Simulation summary

At the HSE06 on r2SCAN geometries level, an O atom (bonded to 2 In and 2 Ga; 3.97 Å from the defect) at an O vacancy (charge +2; the missing O was bonded to 2 In and 1 Zn; nearest metals Zn at 2.1 Å, In at 2.2 Å, In at 2.4 Å, Ga at 3.1 Å and Ga at 3.4 Å) in amorphous InGaZnO4 (remark: such values missed their lab check; a learned potential made the glass) shows an oxygen-17 quadrupolar coupling C_Q of -3.48 MHz.